Simulation summary

Formula & Theory & Remark & Hf–O bond distance in the adsorbate [Å] & C–O bond distance in the adsorbate [Å] & Hf–N bond distance in the adsorbate [Å] \\
\hline
Hf(CH3O)(MeCp)2(CH3)(NH) adsorbed on Hf/N-terminated HfN(100) & rev-vdW-DF2 & some starts fell apart, so it may be short-lived & 2.22 & 1.43 & 2.00 \\